We ran GGA-PBEsol on orthorhombic AlNb2Ru3 (space group Cmmm) (remark: without LO-TO splitting) and found that its maximum zone-center phonon frequency (no LO-TO splitting) is 328 cm⁻¹.